Simulation summary

arsenic(III) oxide in P21 by r²SCAN+D4 => density 3.80 g/cm³, energy above competing phases 27 meV/atom; vs measured: As2O3 (amorphous): density = 3738 kg/m³, or 3.738 g/cm³ (298 K)
Cs2V5O13 in C2 by r²SCAN+U => energy of formation -2.37 eV/atom
SnRuS in P21/c by r²SCAN+rVV10 => volume 18.0 Å³/atom
Li2NiFeO4 in P21 by r²SCAN => volume 10.7 Å³/atom
CaCd4Mn2O8 in Immm by r²SCAN => volume 13.0 Å³/atom
iron germanide in I-4m2 by r²SCAN => energy of formation 0.34 eV/atom
GdMgAg in P-62m by PBE => calculated band gap 0.00 eV
LaIrGa in Pnma by r²SCAN => shear modulus 20 GPa, Young's modulus 57 GPa